Simulation summary

| crystal | symmetry | case | theory | remark | result |
|---|---|---|---|---|---|
| AuGeAs2 | C2/m | +2% biaxial strain in the (100) plane | r2SCAN+SOC | - | N(E) within ~0.2 eV of E_F 0.293 states/eV per atom; avg. Fermi velocity v_F 9.129 10⁵ m/s; E(ε) − E(0) 7.531 meV per atom; average in-plane stress (tensile positive) 2.854 GPa |
| PdSn2 | Fm-3m | - | HSE06 | - | N(E) within ~0.2 eV of E_F 0.324 states/eV per atom; avg. Fermi velocity v_F 11.59 10⁵ m/s; Hill shear modulus 24.31 GPa; Hill Young's modulus E_H 66.74 GPa; c11 121.3 GPa; c12 70.38 GPa |
| Rh3Sn | I4/mmm | -3% biaxial strain in the (100) plane, other dimensions held | rMS-RPBEl | - | N(E) within ~0.2 eV of E_F 1.171 states/eV per atom; avg. Fermi velocity v_F 2.272 10⁵ m/s |
| La2NiZnC | P4/mmm | - | HISS | doubtful: a missing or small moment may come from starting with too little spin, or none | N(E) within ~0.2 eV of E_F 0.606 states/eV per atom |
| Ti2ZnSn | P4/mmm | - | r2SCAN+SOC | - | N(E) within ~0.2 eV of E_F 0.905 states/eV per atom; avg. Fermi velocity v_F 2.848 10⁵ m/s |
| WAu3 | P4/nmm | - | PBEsol | - | N(E) within ~0.2 eV of E_F 0.560 states/eV per atom |
| Ta4CoSi | I422 | +0.8% uniaxial strain along [110] | r2SCAN | - | N(E) within ~0.2 eV of E_F 0.861 states/eV per atom; E(ε) − E(0) 1.017 meV per atom; uniaxial stress (tension positive) 2.478 GPa |
| Nb3PtN | Pmmm | - | r2SCAN | - | N(E) within ~0.2 eV of E_F 0.720 states/eV per atom |
| Ti3PdAg2 | P4/mmm | - | LDA | - | N(E) within ~0.2 eV of E_F 1.372 states/eV per atom; largest atomic spin magnetic moment 0.000 μB |
| TiPdAuIn | F-43m | - | LDA | - | N(E) within ~0.2 eV of E_F 0.572 states/eV per atom; avg. Fermi velocity v_F 4.188 10⁵ m/s |
| MgTi2Ta | Cmmm | - | r2SCAN+SOC | - | N(E) within ~0.2 eV of E_F 1.160 states/eV per atom; avg. Fermi velocity v_F 2.387 10⁵ m/s |
| TiNbMoAl | P4mm | +3.6% shear strain between [001] and [110] | PBEsol | - | N(E) within ~0.2 eV of E_F 0.489 states/eV per atom; avg. Fermi velocity v_F 2.901 10⁵ m/s; E(ε) − E(0) 5.175 meV per atom; tangential stress 2.796 GPa |
| CuSbTe | Pmn2_1 | - | HSE06 | - | N(E) within ~0.2 eV of E_F 0.345 states/eV per atom |
| HfPd2P2 | P-3m1 | - | LDA | - | N(E) within ~0.2 eV of E_F 0.591 states/eV per atom |
| L12 TiIr3 | Pm-3m | +1% biaxial strain in the (111) plane | HSE06 | - | N(E) within ~0.2 eV of E_F 0.497 states/eV per atom; avg. Fermi velocity v_F 5.641 10⁵ m/s; E(ε) − E(0) 6.738 meV per atom; average in-plane stress (tensile positive) 7.447 GPa |
| VCrPt4 | Pmmm | - | PBEsol+SOC | - | N(E) within ~0.2 eV of E_F 0.862 states/eV per atom; largest atomic spin magnetic moment 1.712 μB; highest atom-resolved orbital moment m_L in absolute value 0.063 μB |
| ScHfSnN | P-3m1 | - | r2SCAN | - | N(E) within ~0.2 eV of E_F 0.315 states/eV per atom |
| CGe4Si | P3m1 | - | LDA | - | N(E) within ~0.2 eV of E_F 0.089 states/eV per atom |
| Au4SnIn | Cmmm | - | LDA | doubtful: it relaxed to a cell whose proportions differ from the given one's by over 8% | N(E) within ~0.2 eV of E_F 0.307 states/eV per atom |
| NiAu4Cu2 | I4/mmm | - | vdW-DF-cx | - | N(E) within ~0.2 eV of E_F 0.389 states/eV per atom |
| cobalt distannide | I4/mcm | - | LDA+SOC | - | N(E) within ~0.2 eV of E_F 0.507 states/eV per atom |
| ScSi | Pnma | - | TPSS | - | N(E) within ~0.2 eV of E_F 0.494 states/eV per atom |
| Mg3RhAg2 | P4/mmm | - | r2SCAN | - | N(E) within ~0.2 eV of E_F 0.283 states/eV per atom; intraband plasma frequency ω_p (isotropic average) 6.255 eV; ω_p (basal plane) 6.148 eV; ħω_p,c 6.464 eV; orientation-averaged ρλ product 12.62 10⁻¹⁶ Ω m²; resistivity–mean free path product in the basal plane 12.79 10⁻¹⁶ Ω m² |
| Zn3Y | Pm-3m | - | PBEsol | - | N(E) within ~0.2 eV of E_F 0.799 states/eV per atom; avg. Fermi velocity v_F 5.017 10⁵ m/s; intraband plasma frequency ω_p (isotropic average) 6.200 eV; orientation-averaged ρλ product 7.997 10⁻¹⁶ Ω m² |
| Ag3Zn | P6_3/mmc | - | r2SCAN | - | N(E) within ~0.2 eV of E_F 0.242 states/eV per atom |
| Mn3Cu | Pm-3m | - | r2SCAN | - | N(E) within ~0.2 eV of E_F 0.880 states/eV per atom; avg. Fermi velocity v_F 3.015 10⁵ m/s; spin polarization near E_F -3.60 %; largest atomic spin magnetic moment 3.227 μB |
| LaScCu2 | P4/mmm | - | r2SCAN+SOC | - | N(E) within ~0.2 eV of E_F 0.743 states/eV per atom; avg. Fermi velocity v_F 4.438 10⁵ m/s |
| Sr2Fe2OS2Cl2 | I4/mmm | +2% uniaxial strain along [001] | LDA | - | N(E) within ~0.2 eV of E_F 0.538 states/eV per atom; spin polarization near E_F -73.90 %; largest atomic spin magnetic moment 3.360 μB |
| Ti3MoIr2 | Cmmm | - | LDA | - | N(E) within ~0.2 eV of E_F 0.439 states/eV per atom |
| barium digermanide | I4_1/amd | on the lattice of BaSi2 | PBEsol+SOC | - | N(E) within ~0.2 eV of E_F 0.321 states/eV per atom |
| LaYOs4 | F-43m | - | PBEsol | - | N(E) within ~0.2 eV of E_F 1.145 states/eV per atom; Hill shear modulus 12.50 GPa; Hill Young's modulus E_H 36.78 GPa; c11 214.8 GPa; c12 210.8 GPa; c44 32.63 GPa |
| Ti2Pt3 | C2/m | - | PBEsol | - | N(E) within ~0.2 eV of E_F 0.834 states/eV per atom; Hill shear modulus 86.39 GPa; Hill Young's modulus E_H 229.7 GPa; intraband plasma frequency ω_p (isotropic average) 3.195 eV; orientation-averaged ρλ product 13.60 10⁻¹⁶ Ω m²; isotropic Poisson ratio (VRH) 0.330 |